DFT results

According to HSE06, Sn3SSe2 [P-3m1, trigonal] (external pressure of 1.5 GPa) has a calculated VBM–CBM gap of 0.3 eV.
According to PBE0@PBE, PtHfS4 [P2/m, monoclinic] (biaxial ε∥ = +2%, (100) plane) has a calculated VBM–CBM gap of 1.8 eV.
According to LDA, TiVFe2 [P4/mmm] has a calculated VBM–CBM gap of 0.0 eV.
At the HSE06@PBE level, cubic BiLi3 [Fm-3m, cubic] shows a calculated VBM–CBM gap of 0.8 eV. When it is measured, the band gap is 0.7 eV (thermal gap).